transition-state theory on r²SCAN+rVV10 predicts that dimethylbis(methylcyclopentadienyl)hafnium adsorbed on β-Si$_3$N$_4$(0001) with 6.0 × 10¹⁴ cm⁻² OH and 6.0 × 10¹⁴ cm⁻² NH (1.50 nm² supercell, gas pressure 10 Pa) (remark: not checked against measurements; the slab has a lower form) has a lg θ$_{eq}$ for molecular adsorption at 250 °C, with no reactions considered of -7.3. transition-state theory on r²SCAN+rVV10 gives MoCl5 adsorbed on a full inhibitor layer of butyl(dimethylamino)dimethylsilane (bound by SiMe2(nBu)(NMe2) + H* → SiC6H15* + C2H7N; 2.7 per nm²) on amorphous Al2O3 with 7.2 OH per nm² (1.11 nm² cell, gas at 10 Pa) (remark: not checked against measurements; one patch of a glass that a learned potential made; the slab has a lower form; with estimated vibrations) a lg θ$_{eq}$ for molecular adsorption at 400 °C, with no reactions considered of -8.7. transition-state theory on optB88-vdW//r²SCAN+rVV10 predicts that diethyl sulfide adsorbed on a-HfO$_2$ slab with 6.7 surface OH per nm² (1.19 nm² supercell, gas pressure 10 Pa) (remark: not checked against measurements; one patch of a glass that a learned potential made) has a lg θ$_{eq}$ for molecular adsorption at 250 °C, with no reactions considered of -1.4. transition-state theory on rev-vdW-DF2//r²SCAN+rVV10 predicts that HfCl4 adsorbed on a full inhibitor layer of diethyl sulfide (bound by Et2S → C4H9S* + ½ H2; 2.7 per nm²), less one molecule per cell, on bare Cu(111) (1.48 nm² cell, gas at 10 Pa) (remark: not checked against measurements; with estimated vibrations) has a lg θ$_{eq}$ for molecular adsorption at 250 °C, with no reactions considered of -2.8.